Crystal, Space group, Theory, N(E) within ~0.2 eV of EF [states/eV per atom]
Rb2PbClF6, #225, LDA, 0.726